DFT results

formula & space group & case & theory & remark & result \\
\hline
amorphous GaZnO_x (Ga/Zn = 1/2) & - & O atom (bonded to 2 Ga and 1 Zn; 2.65 Å from the defect) at interstitial H (charge -1; as a hydroxyl; nearest metals Zn at 2.5 Å, Ga at 2.5 Å, Zn at 2.6 Å, Ga at 2.7 Å and Zn at 2.8 Å) & HSE06 on r2SCAN geometries & such values missed their lab check; a learned potential made the glass; it may ionize in a larger cell; metals trap two of the electrons, and in HSE06 such forms are almost never as stable as charge +1 & oxygen-17 quadrupolar coupling C_Q 5.11 MHz \\
gas-phase ion-pair formation e⁻ + MgH(NMe2) → MgH⁻ + NMe2⁺ (rearranged) + e⁻ & - & - & ωB97M-V//ωB97X-D3(BJ) & not checked against measurements & minimum energy thermochemically required for the reaction at 0 K 7.87 eV \\
MgO & Fm-3m & B on Mg's site next to Sc on Mg's site, charge +2 & DFT (r2SCAN) & such values missed their lab check & initial-state O 1s core-level binding-energy shift relative to the perfect crystal, averaged over 2 atoms 1.7 Å from the defect center 0.58 eV; defect-induced change in the 1s binding energy of one oxygen atom 1.9 Å from the center of the defect (initial-state model, relative to the perfect crystal) 2.54 eV; defect-induced change in the 1s binding energy of one oxygen atom 2.6 Å from the center of the defect (initial-state model, relative to the perfect crystal) 1.16 eV; initial-state O 1s core-level binding-energy shift relative to the perfect crystal (single atom 2.7 Å from the defect center, lower value of the 2 inequivalent sites at that distance) -0.08 eV; oxygen 1s initial-state chemical shift in binding energy, referenced to the perfect lattice and averaged over the 2 atoms in the higher-valued of 2 distinct sets lying 2.7 Å from the centre of the defect 2.49 eV; defect-induced change in the 1s binding energy of one oxygen atom 3.0 Å from the center of the defect (initial-state model, relative to the perfect crystal) 1.02 eV \\
Mg diffusion along the Σ3(112)[1$\bar{1}$0] symmetric tilt GB in fcc Rh & - & - & DFT-PBEsol & the same calculation in r2SCAN missed its lab check & E$_{seg}$ relative to the most stable bulk Rh site (negative = bound) -0.23 eV \\
antiferrodistortive strontium titanium oxide & - & Mn substituting for Ti (Mn$_{Ti}$), charge -2, spin 5/2, about Ci symmetry, nucleus: Mn with 6 O at 2.08 to 2.09 Å, part of the defect and with the most spin & r2SCAN on HSE06 geometries & some of the distortion may be the host's own & Voronoi spin population of the atom 4.375 electrons \\
amorphous Al2SiO5 & - & reaction Al-O + HCl → Al-Cl + H-O of one molecule with one Al-O bond, at one 1.75 Å bond picked as typical, with the attacked Al bonded to 4 O, and the leaving O to 1 Si and 2 Al at angles of 116° and 150° to the bond & PBE0-D3(BJ) on r2SCAN+rVV10 geometries & a learned potential made the glass; the attacked bond doesn't fully break; a higher saddle may lie on the way & calculated supercell bandgap at the Γ point in the transition state 6.44 eV \\
zinc-blende GaAs & F-43m & Ir on Ga's site, net spin 1 μB at charge +1 and 2 μB at charge 0 & HISS + one-dimensional multiphonon theory with HSE06 coupling & the spin is unsure; from an extrapolated curve; other routes probably dominate; such values missed their lab check badly, and real capture can be far faster & direct MPE hole capture cross section at 300 K (initial charge 0) 2.6e-17 cm² \\
diamond-cubic Ge & Fd-3m & As on Ge's site next to a vacancy of Ge, in its lowest form at each charge & DD-r2SCAN & - & lowest eigenvalue of the elastic dipole tensor in charge state 0 (positive for lattice expansion) -16.9 eV; middle principal value of the elastic dipole tensor P$_{ij}$ at q = 0 (positive = expands the crystal) -6.4 eV; highest principal component of the elastic dipole tensor, P$_{max}$ (charge state 0, positive for expansion of the host) 1.5 eV \\
aluminium antimonide & No. 216 & tensile loading in the [111] direction, uniaxial stress state & DFT (r2SCAN) & - & true stress at 1% tensile strain 0.99 GPa; true stress at 2.5% tensile strain 2.44 GPa; true stress at 5% tensile strain 4.73 GPa; true stress at 7.5% tensile strain 6.81 GPa; true stress at 10% tensile strain 8.57 GPa; true stress at 12.5% tensile strain 9.94 GPa \\
(101) face of alpha-cristobalite (SiO$_{2}$) bearing 4.9 fluorine atoms per square nanometer & - & C atom (bonded to H, O and 2 C) of intact adsorbed AlMe2(OiPr), adsorbed at a surface density of 0.61 × 10¹⁴ per cm² & HSE06 ΔSCF on r2SCAN+rVV10 geometries & its lab check passed, but had no case like this & E$_{B}$(C 1s) (adsorbate-free surface E$_{vac}$ = 0, calibrated to one experimental line) 293.36 eV \\
monoclinic zirconium oxide & - & O vacancy, 3-coordinated O site, charge-neutral & DFT-PBEsol & a lower structure may have been missed; this charge state may not be the stable one & distance of the nearest zirconium neighbor from the vacancy center 2.02 Å; d(vacancy–Zr) for the 2nd nearest Zr 2.06 Å; radial distance r from the vacancy centre (3rd nearest Zr atom) 2.17 Å; distance of the nearest oxygen neighbor from the vacancy center 2.46 Å; d(vacancy–O) for the 2nd nearest O 2.53 Å \\
clean NbN(100) surface after uptake of 15.5 H atoms/nm² & - & removal of one surface atom as NH3(g), 0.78 nm² surface cell & r2SCAN+rVV10 & not checked against measurements; a rebuilt layer, which a real surface needn't reach; an upper bound & ΔE$_{removal}$ at the most favorable site found, with any ligands drawn from the surface 1.51 eV \\
a-In–Ga–Zn–O with cation ratio In:Ga:Zn = 1:1:2 & - & O atom (neighbours Ga at 1.81 Å (which has 4 O), Zn at 1.95 Å (4 O), In at 2.06 Å (4 O); 2.77 Å from the defect) at an O vacancy with one H 3.1 Å away (charge 0; as H on metal; the missing O was bonded to 2 Ga and 1 Zn; the metals nearest to the vacant site are In at 1.9 Å, Zn at 2.2 Å, Ga at 2.7 Å, In at 3.0 Å and Ga at 3.1 Å) & LAK on r2SCAN geometries & not checked against measurements; a learned potential made the glass; it may ionize in a larger cell; this form is never the stable one in HSE06 & ¹⁷O isotropic hyperfine coupling constant -70.6 MHz; smallest-magnitude principal value of the ¹⁷O hyperfine tensor -57.1 MHz; ¹⁷O hyperfine coupling A$_{yy}$ (intermediate-magnitude principal value) -57.2 MHz; largest-magnitude ¹⁷O A-tensor principal component -97.3 MHz \\
polar orthorhombic (Pca21) ZrO2 with La on 12.5% of the cation sites and Mo on 6.25% of the cation sites & - & stress-free, one quasi-random Zr26La4Mo2O64 cell & r2SCAN+rVV10 & not checked against measurements & mean optical dielectric constant 5.13 \\
amorphous In-Ga-Zn oxide (In:Ga:Zn = 1:4:1) & - & In atom (neighbours O at 2.09, 2.15, 2.16 and 2.25 Å; H at 1.83 Å; nearest metal Ga at 3.21 Å; 1.83 Å from the defect) at interstitial H (charge -1; as H on metal; nearest metals In at 1.8 Å, In at 3.0 Å, Ga at 3.1 Å, Ga at 3.2 Å and Ga at 3.2 Å) & LAK ΔSCF on r2SCAN geometries & not checked against measurements; a learned potential made the glass; usually not the lowest form at this charge; includes a lasting rearrangement of the glass; without the cell's charged background, about 0.2 eV higher per unit of positive charge & ΔBE(In 3d) relative to the In mean in the defect-free film -0.27 eV \\
sphalerite (zinc(II) sulfide) & - & Li substituting for Zn (Li$_{Zn}$), growth conditions chosen to minimise the dopant's formation energy, chemical potentials of -2.27 eV (Li) and -1.97 eV (Zn) referenced to the elements & r2SCAN with HSE06 band edges & not checked against measurements & defect formation energy at the valence band maximum (q = +1) 1.35 eV; defect formation energy at the valence band maximum (q = 0) 1.34 eV; defect formation energy at the valence band maximum (q = -1) 1.55 eV; formation energy for E$_{F}$ in the middle of the band gap -0.14 eV \\